PBEsol run on RbKZnSi (Amm2) finished: transverse sound velocity vt of the polycrystalline aggregate = 1.695 km/s, elastic-constant Debye temperature TD = 178.6 K
r2SCAN run on tetragonal Ti2CrRh (P4/mmm), (110) slab, 4.2 Å thick finished: average DOS within approximately ±0.2 eV of the Fermi level = 1.365 states/eV per atom
LAK run on orthorhombic InGaS3 (Cmc21) finished: effective mass of electrons = 0.29 m0
HSE06 run on orthorhombic MnCoGe (Pnma), (010) slab, 7.4 Å thick finished: average DOS within approximately ±0.2 eV of the Fermi level = 0.222 states/eV per atom, spin polarization near EF = -3.60 %, largest atomic spin magnetic moment = 4.147 μ_B
r2SCAN run on Ba4Cd2As3P (Cm) finished: effective mass of electrons = 0.60 m0
HSE06 run on BeZn4S5 (R3m) finished: unit-cell parameter a = 3.758 Å, c lattice constant = 46.19 Å, theoretical density = 3.800 g/cm^3, average distance from each atom to its closest neighbor = 2.270 Å, minimum interatomic distance = 2.085 Å
PET-OMAD-S (machine-learned potential) run on monoclinic LiSbS (P21/m) (remark: without LO-TO splitting) finished: maximum zone-center phonon frequency (no LO-TO splitting) = 397 cm-1
r2SCAN run on Li, thin film exposing the (0001) face, approximately 15 Å thick, with Mn on the outermost Li sites finished: workfunction = 3.64 eV
PBEsol run on tetragonal Mg2CoH5 (P4/nmm), neutral vacancy on the H sublattice (site 2 of 2), 32-atom simulation cell (remark: doubtful: the moment doesn't fit the electron count, so bands are partly filled on this k-mesh) finished: computed HOMO-LUMO gap = 0.000 eV
r2SCAN run on trigonal Pt2NiCuAl6 (P3m1) finished: ΔEf = -0.77 eV atom⁻¹
r2SCAN run on hexagonal CaPd3Ge2 (P63/mmc), neutral vacancy on the Pd sublattice (12-fold site), 36-atom cell, μi = μi(pure element) finished: defect formation energy = 1.20 eV
PBEsol run on orthorhombic Ti5TaRu6 (Immm), neutral Ru-on-Ti antisite (site 1 of 3), 24-atom simulation cell finished: average DOS within approximately ±0.4 eV of the Fermi level = 0.561 states/eV per atom
LDA run on monoclinic SnSi4C5 (Cm), P incorporated on the C sublattice (site 2 of 5), 1 in every 15 substituted (remark: doubtful: it includes the strain energy of another functional's geometry) finished: energy of substitution = 1.39 eV
r2SCAN run on monoclinic Pb3SnTe3S (Cm) (remark: doubtful) finished: harmonic mean of the directional hole effective masses = 0.182 m0
evGW0@PBEsol run on rhombohedral La2ScAlO6 (R3) finished: computed widest gap in the density of states around EF = 6.840 eV, computed HOMO-LUMO gap = 6.840 eV
HSE06 run on cubic TiPdZn2 (F-43m), (110) slab, 4.3 Å thick (remark: doubtful: it includes the strain energy of another functional's geometry) finished: E_surf = 1.47 J/m^2
PBEsol run on tetragonal AcOCl (P4/nmm), neutral vacancy on the O sublattice, 24-atom cell, μi = μi(pure element) finished: defect formation energy = 6.69 eV
r2SCAN run on hexagonal Mn3FeCoGe3 (P6322) finished: magnetic moment = 1.60 μ_B/atom
SevenNet-0 (machine-learned potential) run on trigonal Ni2Ag2In5Bi (P3m1) finished: lowest ω_opt(Γ) (< 0 if imaginary) = 25.24 cm-1
PBEsol run on CsYCdBr6 (P312), neutral Br interstitial, 27-atom cell finished: total magnetic moment per cell = 1 μ_B, largest atomic spin magnetic moment = 0.396 μ_B
PBEsol run on rhombohedral FeCo3PtNi3 (R-3m), neutral Co-on-Pt antisite, 32-atom simulation cell finished: average DOS within approximately ±0.4 eV of the Fermi level = 1.127 states/eV per atom, spin polarization near EF = -56.16 %, total magnetic moment per cell = 40.49 μ_B, largest atomic spin magnetic moment = 2.862 μ_B
BEEF-vdW run on In2BiO5 (C2/c), (100) surface, 10.3 Å film (remark: doubtful: the cell's symmetry or starting geometry may have kept it from a lower structure) finished: average DOS within approximately ±0.2 eV of the Fermi level = 0.346 states/eV per atom
HSE06 run on rhombohedral LaY3O6 (R3), neutral vacancy on the Y sublattice (site 3 of 3), 70-atom cell, μi = μi(pure element) finished: defect formation energy = 13.96 eV
r2SCAN+SOC run on orthorhombic CaRhZn (Pnma), (010) slab, 6.6 Å thick finished: workfunction = 3.33 eV
PBEsol run on hexagonal Y2Pt3Al (P63/mmc) finished: average DOS within approximately ±0.4 eV of the Fermi level = 0.500 states/eV per atom, Hill-averaged shear modulus GH = 74.99 GPa, VRH-averaged elastic modulus E = 194.0 GPa, elastic stiffness coefficient c11 = 302.2 GPa, elastic stiffness coefficient c12 = 82.75 GPa, elastic stiffness coefficient c13 = 90.18 GPa
OFR2 run on Mg5Zn3O8 (P3m1), neutral O vacancy (site 1 of 8), 48-atom cell finished: computed widest gap in the density of states around EF = 1.532 eV, computed HOMO-LUMO gap = 1.532 eV
PBEsol run on orthorhombic BaPbZr2O6 (Imm2) finished: V/N = 14.5 Å³/atom
LDA run on trigonal Ca9Sn3O2 (P-3m1), Mg incorporated on the Ca sublattice (14-fold site), 1 in every 18 substituted (remark: doubtful: it includes the strain energy of another functional's geometry) finished: energy of substitution = 1.21 eV
PBEsol run on ThFe2Ge2 (I4/mmm), (101) surface, 11.3 Å film finished: average DOS within approximately ±0.2 eV of the Fermi level = 0.782 states/eV per atom, spin polarization near EF = -35.21 %, largest atomic spin magnetic moment = 1.806 μ_B
HSE06+D3 run on monoclinic Sr2TeI2 (C2/m) finished: V/N = 42.9 Å³/atom
mBEEF run on YbMgSn (P31m), In substituting for Sn (next to 3 Mg and 6 Yb), 1 in 9 finished: energy of substitution = 0.84 eV
PBEsol run on BaScAuTe3 (Cmcm), (110) surface, 4.2 Å film (remark: doubtful: the cells may differ in a second way, such as a distortion that only some of them made, so their differences needn't come from the stated change) finished: ionisation energy = 4.45 eV